Relaxed structures from a DFT study of an In vacancy near the interface of Al2O3 on cation-terminated In0.5Ga0.5As(001)

They can include metastable forms and reference structures, such as a clean host or a free molecule. Learned potentials proposed many of the starting structures, and made any amorphous part.

A periodic cell (Al116As96Ga56H4In55O196, net moment 1 μB), relaxed in HSE06:
523
Lattice="11.849 11.7451 0 -11.849 11.7451 0 0.4268 0.5867 31.418" pbc="T T T"
In -5.324 5.654 0.03
In -5.328 17.372 0.033
Ga -2.757 3.126 0.068
O -3.966 10.58 0.126
O 7.875 10.57 0.131
In -11.319 11.848 0.101
In 0.498 11.858 0.059
Ga -2.75 14.874 0.104
Ga 2.667 15.083 0.231
Ga 2.689 3.305 0.251
In -0.422 6.611 0.273
In -0.405 18.339 0.279
In -5.688 11.79 0.474
In 6.158 11.796 0.461
Ga 2.933 9.17 0.837
Ga -2.866 9.268 0.841
Ga 8.974 9.254 0.843
Ga -8.882 9.166 0.873
As 4.414 4.734 1.546
As 4.413 16.505 1.526
As -1.565 4.7 1.652
As -4.174 13.532 1.689
As 7.67 13.547 1.659
As -1.576 16.453 1.681
As -4.287 7.46 1.772
As 1.57 7.464 1.818
As 1.703 13.425 1.815
As -4.306 19.19 1.775
As 1.583 19.213 1.839
As -1.28 10.77 1.877
As 10.573 10.754 1.873
As -10.123 13.416 1.86
As 4.452 10.623 2.008
As -7.363 10.614 2.058
In 0.082 3.234 3.136
In -5.891 15 3.099
In 0.076 14.959 3.134
In 5.962 15.029 3.072
Ga 3.124 6.086 3.207
Ga 9.057 12.099 3.216
Ga 3.16 17.846 3.22
Ga -2.92 6.061 3.251
In -5.775 8.96 3.345
In 6.015 8.959 3.296
In 0.111 9.111 3.298
Ga -2.788 12.084 3.261
Ga -2.939 17.811 3.281
In 0.119 20.858 3.321
Ga -8.798 12.086 3.431
Ga 3.05 12.12 3.374
As 7.668 10.531 4.621
As 1.719 16.391 4.633
As -1.495 1.822 4.707
As -4.286 4.625 4.704
As 1.716 4.652 4.676
As -1.5 7.568 4.676
As -4.122 10.509 4.723
As -1.501 13.569 4.748
As 4.502 13.565 4.711
As -4.307 16.354 4.73
As -1.518 19.326 4.689
As -7.426 7.582 4.793
As 4.349 7.598 4.76
As -10.122 10.529 4.817
As 1.721 10.564 4.75
As -7.342 13.543 4.754
In 6.088 12.012 6.109
In 0.129 17.876 6.124
In 0.078 0.304 6.172
Ga -2.887 3.206 6.18
Ga 3.069 3.215 6.197
In -5.748 6.147 6.247
In 0.111 6.146 6.158
In 5.986 6.127 6.193
Ga -2.787 9.003 6.233
Ga 8.985 9.077 6.151
Ga 3.066 9.152 6.217
In -5.768 11.978 6.163
In 0.13 12.065 6.161
Ga -2.896 14.951 6.23
Ga 3.093 15.002 6.153
Ga -8.764 9.071 6.265
As -1.455 4.63 7.611
As 7.597 7.624 7.621
As 4.481 10.586 7.623
As 10.335 10.554 7.623
As -10.138 13.473 7.649
As 1.708 13.547 7.615
As 7.623 13.468 7.649
As -1.495 16.444 7.627
As 4.368 4.707 7.683
As 1.629 7.738 7.682
As -7.355 10.536 7.68
As -1.323 10.477 7.709
As -4.196 13.414 7.695
As 4.437 16.443 7.656
As 1.68 19.337 7.659
As -4.089 7.558 7.771
Ga 3.064 12.048 9.029
In 0.14 3.212 9.131
In -5.759 9.055 9.145
In 6.006 9.074 9.118
Ga -8.765 12.011 9.112
Ga 8.991 12.009 9.124
In -5.845 14.938 9.109
In 6.011 14.938 9.101
In 0.086 14.972 9.108
Ga -2.867 17.91 9.088
Ga 3.065 17.891 9.121
In 0.07 20.826 9.093
Ga 2.955 6.142 9.175
As 0.086 8.998 9.173
Ga -2.811 11.938 9.191
Ga -2.641 6.056 9.259
As 1.609 10.513 10.405
As -4.241 16.445 10.546
As -4.233 4.66 10.578
As 4.397 7.595 10.565
As 7.608 10.532 10.576
As -10.185 10.553 10.55
As -7.462 13.52 10.59
As -1.487 13.49 10.592
As 4.392 13.477 10.564
As 10.345 13.489 10.581
As 1.668 16.453 10.574
As 4.448 19.332 10.584
As -1.507 19.351 10.578
As 1.435 4.893 10.652
As -4.115 10.422 10.657
In -0.697 6.607 11.612
Ga 2.924 3.329 11.964
Ga 2.897 8.979 11.965
Ga 8.952 9.043 12.043
In -5.769 12.028 11.999
In 0.06 11.961 12.045
In 6.014 12.02 12.018
Ga -2.871 14.994 12.021
Ga 3.024 14.97 12.005
Ga 3.012 20.792 11.976
In -5.796 6.133 12.082
In 6.021 6.154 12.056
Ga -2.698 8.884 12.142
In 11.922 12.006 12.056
Ga 8.965 14.962 12.062
In 0.088 17.906 12.082
As 1.407 7.553 13.338
As -7.452 10.534 13.347
As 4.313 10.495 13.312
As -1.516 4.751 13.447
As 1.629 1.84 13.458
As 4.364 4.689 13.456
As 10.309 10.497 13.496
As 1.639 13.529 13.455
As 7.588 13.52 13.492
As -4.244 13.571 13.482
As -1.496 16.411 13.541
As 4.411 16.397 13.489
As -4.214 7.556 13.624
As -1.529 10.525 13.559
As -4.222 19.332 13.57
As 1.666 19.395 13.552
Ga -8.787 12.05 14.741
Ga 2.913 6.153 14.823
In 5.934 9.146 14.849
Ga 3.052 12.005 14.765
In -5.873 9.165 14.881
Ga 8.969 12.033 14.896
Ga -2.882 12.084 14.921
Ga 3.052 17.867 14.939
In 0.055 3.308 15.002
In -0.014 8.983 15.037
In 5.961 14.932 15.003
In -5.922 14.971 14.968
Ga -2.857 6.017 15.085
In 0.078 14.965 15.069
Ga -2.85 17.82 15.071
In -0.044 20.755 15.051
As -10.26 10.727 16.203
As 1.577 10.708 16.227
As 4.425 7.569 16.301
As -4.405 10.773 16.315
As 7.416 10.753 16.289
As -7.346 13.244 16.323
As 4.5 13.213 16.33
As 10.355 13.405 16.428
As 4.494 19.33 16.369
As 1.729 4.729 16.462
As -1.49 13.387 16.504
As -4.254 16.303 16.51
As 1.757 16.443 16.479
As 7.607 16.273 16.552
As -1.472 7.444 16.66
As -1.466 19.194 16.667
Ga 2.882 9.06 17.408
Ga 2.888 20.817 17.4
Ga -3.091 9.111 17.498
Ga 8.727 9.098 17.473
Ga -8.787 14.682 17.616
Ga 3.073 14.653 17.635
In -5.449 6.46 17.794
In 6.342 6.466 17.761
In 0.388 0.552 17.964
In 0.4 12.263 18.013
Ga -3.009 14.606 18.011
Ga 8.856 14.566 18
O 1.525 8.001 18.166
O 1.527 19.755 18.153
In 0.455 6.208 18.285
In 6.087 12.134 18.278
In -5.759 12.152 18.277
In 0.493 17.942 18.295
O -4.473 8.168 18.39
O 7.34 8.161 18.366
O 1.617 2.149 18.572
O 1.622 13.876 18.589
O 7.851 13.226 18.923
O -4 13.254 18.93
O -7.517 15.088 18.939
O 4.341 15.08 18.947
H -2.21 3.693 19.023
H -2.263 15.515 19.03
O -9.01 10.022 19.084
O 2.837 10.013 19.093
O 8.761 10.138 19.1
O -3.082 10.159 19.122
O 3.393 6.031 19.513
O 3.391 17.767 19.514
Al 1.376 8.983 19.599
O 4.359 12.449 19.6
O -7.486 12.454 19.595
Al 1.382 20.737 19.59
O 0.732 4.639 19.748
Al 7.229 9.289 19.743
O -6.099 10.262 19.677
O 5.747 10.26 19.673
Al 4.591 4.842 19.788
Al -4.612 9.301 19.758
O 0.741 16.379 19.759
Al 4.596 16.583 19.791
O -5.772 17.585 19.768
O 6.081 17.582 19.785
O -0.312 9.357 19.86
O -0.194 11.783 19.934
O 11.645 11.786 19.883
O -0.306 21.102 19.858
Al 1.174 2.977 20.064
Al -1.638 10.643 20.13
Al 10.206 10.634 20.104
Al -7.784 10.795 20.139
Al 4.061 10.792 20.143
Al 1.177 14.714 20.074
O -0.041 6.972 20.466
O -0.039 18.712 20.46
Al -7.451 14.001 20.572
Al 4.405 13.997 20.577
Al 8.042 13.223 20.743
O -0.348 2.504 20.83
Al -3.811 13.228 20.752
O -0.355 14.255 20.822
O -5.548 13.961 20.902
O 6.307 13.957 20.895
O 2.3 20.07 20.947
Al 3.125 6.815 20.997
O 2.296 8.323 20.956
Al 3.126 18.56 20.995
O 2.623 2.943 21.082
O -2.251 12.239 21.118
O 9.603 12.231 21.098
O 2.627 14.684 21.091
Al 0.484 5.525 21.234
O -4.626 8.21 21.194
O 7.222 8.206 21.181
Al 0.484 17.269 21.241
Al 6.225 6.71 21.34
Al -0.81 8.35 21.343
Al -0.809 20.094 21.335
Al -5.621 6.712 21.354
O -2.231 9.538 21.409
O -7.07 15.775 21.372
O 4.785 15.771 21.376
O -2.234 21.282 21.392
O -3.25 14.847 21.501
O 8.605 14.839 21.496
Al -0.398 12.594 21.623
Al 11.461 12.574 21.581
O -8.632 10.631 21.79
O 3.22 10.629 21.798
O -4.474 11.943 21.928
O 7.385 11.94 21.924
Al -1.522 15.036 21.942
Al -5.107 15.439 21.909
Al 6.747 15.432 21.904
Al -1.518 3.285 21.951
O 2.147 5.662 21.983
O 4.584 6.93 21.98
O 2.148 17.413 21.989
O 4.582 18.675 21.981
O -0.856 4.915 22.224
O 4.344 12.946 22.171
O -7.514 12.951 22.168
O -0.86 16.661 22.232
O -4.888 17.189 22.347
O 6.971 17.183 22.346
Al 3.097 4.089 22.431
O -10.574 12.676 22.373
O 1.278 12.674 22.384
Al 3.099 15.834 22.434
O -1.919 7.394 22.475
Al -3.323 8.551 22.491
O 0.373 9.047 22.531
Al 2.19 9.255 22.47
O -1.921 19.142 22.465
Al -3.324 20.299 22.481
O 0.374 20.787 22.526
Al 2.19 21.001 22.464
Al -5.834 12.847 22.61
Al 6.023 12.84 22.61
Al -2.836 11.496 22.804
Al 9.026 11.492 22.79
Al -8.949 12.119 22.809
Al 2.905 12.118 22.812
O -0.95 11.438 23.015
O 10.912 11.435 22.983
O -0.809 2.352 23.279
O -0.809 14.07 23.251
O -5.291 14.447 23.358
O 6.57 14.439 23.35
Al -1.525 6.03 23.487
Al -1.539 17.784 23.488
O 1.644 3.748 23.61
O 2.92 8.102 23.629
O 1.636 15.497 23.605
O 2.918 19.852 23.625
O 4.191 4.763 23.691
O -3.268 9.962 23.66
O 8.591 9.963 23.652
O 4.186 16.509 23.691
Al 1.051 2.067 23.776
Al 3.849 6.568 23.796
O -4.215 7.684 23.833
O 7.636 7.695 23.827
Al -0.008 10.226 23.812
Al 1.068 13.811 23.783
Al 3.834 18.311 23.792
Al -0.008 21.971 23.801
Al -4.512 5.977 24.028
O -2.972 12.907 23.956
O 8.897 12.892 23.952
Al -4.545 17.741 24.036
O 1.825 10.329 24.064
O 1.822 22.075 24.058
O -2.851 5.172 24.242
O -2.87 16.934 24.241
O -0.058 6.357 24.443
O -5.644 12.216 24.381
O 6.219 12.209 24.38
O -9.024 13.026 24.355
O 2.831 13.037 24.354
O -0.069 18.112 24.439
Al -4.477 13.524 24.595
Al 7.391 13.515 24.579
Al 1.225 5.107 24.73
O 5.315 6.82 24.736
Al 1.211 16.858 24.718
O 5.293 18.556 24.742
Al -1.507 13.436 24.906
Al 10.341 13.444 24.924
Al -3.641 8.943 25.091
Al 8.213 8.949 25.086
Al 2.435 8.977 25.089
Al 2.431 20.724 25.087
O 0.271 1.455 25.234
O -0.789 9.56 25.237
O 0.272 13.212 25.232
Al -6.785 16.408 25.24
Al 5.067 16.443 25.241
O -5.023 16.537 25.238
O 6.832 16.546 25.241
O 2.655 17.692 25.241
O -0.791 21.315 25.231
O 2.67 5.939 25.254
O -5.463 9.554 25.394
O 6.392 9.559 25.406
O -2.34 7.57 25.549
O -2.342 19.32 25.551
Al -3.283 4.149 25.726
Al -0.412 7.771 25.701
Al -3.287 15.898 25.713
Al -0.417 19.524 25.701
O -1.577 3.371 25.82
O -1.585 15.115 25.787
Al -6.424 8.167 25.886
Al 5.433 8.168 25.899
Al -5.734 11.237 25.86
Al 6.124 11.244 25.869
Al -8.124 13.214 25.876
Al 3.728 13.236 25.878
O 7.878 14.266 26.034
O -7.201 14.784 25.964
O 4.643 14.811 25.966
O -3.983 14.271 26.057
O 1.281 8.313 26.208
O 3.761 8.767 26.209
O 1.275 20.07 26.211
O 3.756 20.508 26.21
O 1.07 4.311 26.315
O -2.064 12.254 26.284
O 9.785 12.261 26.304
O 1.056 16.066 26.303
O -7.235 11.822 26.544
O 4.626 11.849 26.546
O -3.222 9.707 26.683
O 8.634 9.71 26.682
Al -1.527 10.514 26.692
Al 10.323 10.517 26.692
Al 0.779 1.053 26.833
Al 0.771 12.809 26.836
O 4.564 5.364 26.907
O 4.547 17.136 26.906
Al 2.653 5.113 27.02
Al 2.641 16.866 27.004
Al -0.384 3.667 27.108
O -0.681 6.573 27.055
Al -2.444 6.664 27.053
O -5.262 7.495 27.09
O 6.605 7.475 27.084
O 0.28 11.191 27.058
O -9.419 13.238 27.121
O 2.426 13.247 27.117
Al -0.401 15.422 27.088
O -0.684 18.329 27.055
Al -2.447 18.41 27.054
O 0.284 22.929 27.064
O -4.866 12.062 27.214
O 6.991 12.064 27.229
O -3.125 5.072 27.257
O -3.105 16.802 27.256
Al -3.355 13.038 27.37
Al 8.492 13.063 27.391
Al 2.635 8.104 27.589
Al 2.637 19.853 27.592
Al -6.966 15.415 27.732
Al 4.866 15.444 27.732
O -0.252 2.066 27.885
O -0.264 13.828 27.871
O 1.953 6.462 27.983
Al -4.189 8.854 28.025
Al 7.671 8.853 28.026
O 1.951 18.213 27.974
Al 5.63 6.336 28.125
Al 5.608 18.108 28.134
O 3.133 3.816 28.21
O -0.992 9.469 28.209
O 3.115 15.575 28.198
O -0.987 21.204 28.207
Al 0.294 6.213 28.447
O 4.199 7.569 28.395
O -5.754 9.733 28.449
Al -6.401 12.121 28.358
Al 5.451 12.16 28.357
Al 0.293 17.963 28.443
O 4.192 19.333 28.418
O -2.957 7.482 28.46
O 6.106 9.697 28.452
O -6.908 13.849 28.473
O 4.934 13.878 28.477
O -3.032 14.428 28.528
O 8.697 14.452 28.527
O -5.557 16.364 28.473
O 6.254 16.404 28.49
O -2.956 19.221 28.469
Al 0.399 10.429 28.61
Al 0.416 22.146 28.604
O -0.058 4.5 28.697
O 1.997 9.545 28.674
Al 3.104 13.723 28.748
Al -3.816 15.974 28.724
Al 7.989 16.008 28.726
O -0.074 16.254 28.682
O 2.007 21.278 28.694
O -2.589 12.075 28.836
Al -8.737 13.704 28.755
O 9.285 12.108 28.867
O -8.104 11.909 29.144
O 3.749 11.926 29.139
Al -1.25 13.159 29.227
Al 10.688 13.089 29.261
Al -1.829 8.488 29.449
Al -6.619 8.588 29.43
Al 5.225 8.562 29.424
O -3.377 9.521 29.503
O 8.493 9.535 29.493
Al -1.822 20.228 29.454
O -0.377 7.195 29.678
Al 3.065 10.491 29.743
O -0.062 11.781 29.718
O -0.364 18.944 29.683
O -0.011 23.481 29.74
O -5.643 7.136 29.759
O 6.191 7.099 29.762
Al -8.784 10.484 29.774
Al -3.759 11.171 29.78
Al 8.101 11.182 29.781
O -5.309 12.048 29.847
O 6.542 12.045 29.838
O 1.753 2.126 29.927
O 1.746 13.893 29.916
Al 0.67 3.531 30.029
Al 0.654 15.291 30.015
O -3.529 4.775 30.449
O -3.525 16.486 30.453
O -0.933 2.667 30.556
O -7.626 9.395 30.594
O 4.205 9.387 30.569
O -0.945 14.434 30.563
H -7.681 14.997 30.703
H 4.147 15.045 30.678
O 1.516 4.631 31.087
O 1.49 16.409 31.068
O -1.389 8.797 31.178
O 2.174 10.791 31.23
O -1.398 20.518 31.19
O -9.644 10.79 31.273
